Simulation summary

We ran HSE06 hybrid DFT on AlSbO4 [R32] and found that its computed minimum vertical gap between the valence and conduction bands is 3.72 eV.
When stannite Cu2CdSnS4 is calculated with HSE06 hybrid DFT, the computed minimum vertical gap between the valence and conduction bands is 1.09 eV. In experiments on it, the band gap is 1.39 eV (tetragonal).
When KSbF6 [Fm-3m] is calculated with HSE06 hybrid DFT, the computed minimum vertical gap between the valence and conduction bands is 8.01 eV.
When Ba3P2F4 [P4/mmm] is calculated with HSE06 hybrid DFT, the computed minimum vertical gap between the valence and conduction bands is 0.55 eV and the bandgap calculated with spin–orbit coupling (SOC) is 0.53 eV.
We ran r2SCANh on Mg2ZnO3 [R3m] and found that its computed minimum vertical gap between the valence and conduction bands is 3.51 eV, its calculated density is 3.82 g cm⁻³ and its formation energy with respect to competing phases is 84 meV/atom.
When IrSbTe4 [P-1] is calculated with r2SCAN+rVV10, the computed minimum vertical gap between the valence and conduction bands is 0.25 eV.
We ran r2SCAN meta-GGA on Y2MgPdO5 [Pca21] and found that its computed minimum vertical gap between the valence and conduction bands is 0.76 eV.
We ran r2SCAN+rVV10 on InMoO3 [C2/m] and found that its computed minimum vertical gap between the valence and conduction bands is 0.40 eV.
We ran HSE06 hybrid DFT on Sr3(AsO4)2 [R-3m] and found that its computed minimum vertical gap between the valence and conduction bands is 6.21 eV.
When Ra2ThO4 [Pbca] is calculated with HSE06 hybrid DFT, the computed minimum vertical gap between the valence and conduction bands is 4.06 eV, the calculated density is 8.51 g cm⁻³ and the formation energy with respect to competing phases is -5 meV/atom.
When Y2SnSe4 [Pnma] is calculated with HSE06 hybrid DFT, the computed minimum vertical gap between the valence and conduction bands is 2.16 eV and the bandgap calculated with spin–orbit coupling (SOC) is 1.97 eV.
We ran r2SCAN meta-GGA on Ga2TaO5 [P2_1/c] and found that its computed minimum vertical gap between the valence and conduction bands is 2.82 eV.
We ran r2SCAN+U on HfMoO4 [P2_1/c] and found that its computed minimum vertical gap between the valence and conduction bands is 0.33 eV.
We ran HSE06 hybrid DFT on RbAgPdSe2 [P21/m] and found that its computed minimum vertical gap between the valence and conduction bands is 1.60 eV.
We ran r2SCAN meta-GGA on Ag2HfSiO5 [Pna2_1] and found that its computed minimum vertical gap between the valence and conduction bands is 1.67 eV.
When Ni14O13F2 [R-3m] is calculated with r2SCAN+U+rVV10, the computed minimum vertical gap between the valence and conduction bands is 3.59 eV.